First-principles data

amorphous In-Ga-Zn oxide (In:Ga:Zn = 1:3:6), Ga atom (neighbours O at 1.86, 1.93 and 1.94 Å; nearest metal Zn at 2.84 Å; 1.7 Å from the defect) with the most spin in its sphere at an O vacancy (charge +1; the missing O was bonded to 1 Ga and 3 Zn; nearest metals Ga at 1.7 Å, Zn at 2.1 Å, Zn at 2.4 Å, Zn at 2.7 Å and Zn at 3.3 Å) / HSE06 on r²SCAN geometries (remark: a learned potential made the glass; this form is never the stable one in HSE06) / s-orbital spin population in the atom's PAW sphere 0.148 electrons / p contribution to the atom's net spin in its projector augmented-wave (PAW) sphere 0.091 electrons / d contribution to the atomic spin moment inside the PAW sphere 0.008 electrons
CH2CHCHCCH2* → CH2CCHCCH2* + H* step on the Si-terminated PtSi(011) slab (axes b < a < c) / optB88-vdW//rev-vdW-DF2 (remark: not checked against measurements) / ΔE_rxn (species adsorbed separately) 0.59 eV